Calculated properties

initially clean Ge(100)-p(2×2) (asymmetric dimers) with 7.8 F/nm² added, recoil ejection of F from the surface, kick along the outward normal to the F atom, which has 1 F-Ge bond to the surface and is outermost, 1.28 nm² cell at 0 K, one trajectory after a recoil of 5.425 eV by r²SCAN molecular dynamics → peak pull-back force F_max(F) 3.95 eV/Å, vertical distance risen by F at the point of strongest force 0.44 Å, polar emission angle as the F comes clear of the surface 6 °, parallel kinetic energy E∥ of F on clearing the surface 0.01 eV, E_kin of the slab at the instant the ejected F clears the surface 0.23 eV, maximum slab-atom displacement d_max as the F clears the surface 0.43 Å
a Se vacancy with added O near the interface of amorphous Al2O3 on monolayer WSe2, 1.6 Å into the monolayer WSe2 from interface 1 by HSE06+D3(BJ) (remark: one site in one model) → M_tot (spin) for charge state -1 1 Bohr magnetons, d(O–Al), shortest bond of the O atom, q = -1 1.920 Å, partial charge of the oxygen atom from intrinsic atomic orbitals, charge state -1 -0.80 e, maximum Hirshfeld spin moment on a single atom (W), charge state -1 0.21 Bohr magnetons
a-In–Ga–Zn–O with cation ratio In:Ga:Zn = 3:2:1, In atom (bonded to 5 O; 3.36 Å from the defect) at an O vacancy holding two H (charge 0; as two H on metals; the missing O was bonded to 1 In, 1 Ga and 1 Zn; nearest metals Ga at 1.8 Å, Zn at 1.9 Å, In at 2.2 Å, Ga at 3.2 Å and Ga at 3.5 Å) by HSE06 on r²SCAN geometries (remark: such values missed their lab check, which had only other elements; a learned potential made the glass; the sign means little, as η is near 1) → ¹¹⁵In quadrupole coupling C_Q (eQV_zz/h) -84 MHz
reaction H2O* + Cl* → HCl* + OH* on Rh(211) precovered with 5.6 Cl per nm², 1.07 nm² cell by harmonic transition-state theory on optB88-vdW//rev-vdW-DF2 (remark: the same calculation in rev-vdW-DF2 missed its lab check on clean surfaces' barriers) → log10(kf/s⁻¹) at 200 °C, per site at unit coverages -1.8, log10(kf/s⁻¹) at 300 °C, per site at unit coverages 0.7, log10(kf/s⁻¹) at 400 °C, per site at unit coverages 2.5, log10(k_rev/s⁻¹) at 300 °C, per site at unit coverages 8.0
0.25 ML O(hcp)/Ru(0001)-(2×2), N atom (bonded to 2 C and Hf; N-C 1.40 to 1.46 Å, N-Hf 2.11 Å; one of 3 alike) of intact adsorbed Hf(NEt2)4, coverage 0.57 per nm² by PBEsol ΔSCF on r²SCAN+rVV10 geometries (remark: its lab check passed, but had no case like this) → binding energy of the N 1s photoemission line (zero at the Fermi level, calibrated using one measured line) 397.43 eV
TaAl3 (space group I4/mmm), D022 structure, in biaxial tension in (001), equal strains in the plane, free along its normal by r²SCAN → elastic strain energy per atom under a biaxial strain of 0.8% 2.2 meV atom⁻¹, elastic strain energy per atom under a biaxial strain of 2% 13.0 meV atom⁻¹, elastic strain energy per atom under a biaxial strain of 4% 48.7 meV atom⁻¹, elastic strain energy per atom under a biaxial strain of 6% 103.1 meV atom⁻¹, elastic strain energy per atom under a biaxial strain of 8% 172.5 meV atom⁻¹, elastic strain energy per atom under a biaxial strain of 10% 253.4 meV atom⁻¹
NbB2 (space group P6/mmm), added Ti atom, having taken the site of one B, which it pushed off by r²SCAN → Bader charge on Ti 0.96 e, local magnetic moment on Ti 0 Bohr magnetons, defect relaxation volume 24.2 Å^3, nearest Ti–B separation 2.00 Å
Ta(CH3)3Cl2* + H* → Ta(CH3)3Cl* + HCl* on the N-terminated ε-TaN(10-11) surface by harmonic transition-state theory on r²SCAN+rVV10//rev-vdW-DF2 (remark: the same calculation in rev-vdW-DF2 missed its lab check on barriers; a much lower path may exist; only an estimate, as no saddle converged; a reactant or product has no intact minimum) → log10(kf/s⁻¹) at 200 °C, per site at unit coverages -15.5, log10(kf/s⁻¹) at 300 °C, per site at unit coverages -10.3, log10(kf/s⁻¹) at 400 °C, per site at unit coverages -6.7